Task: estimate the harmonic transition-state theory on RPBE//rev-vdW-DF2 result for the reaction cyclo[CH2CH2CH2CH2CH2CH]* → cyclo[CH2CH2CH2CH2CHCH]* + H* on Ru(10-11).
Answer: log10 of the forward rate constant in s⁻¹ (200 °C) 12.1, log10 of the forward rate constant in s⁻¹ (300 °C) 12.3, log10 of the forward rate constant in s⁻¹ (400 °C) 12.5 and log10 of the backward rate constant in s⁻¹ (300 °C, per site at unit coverages) 5.8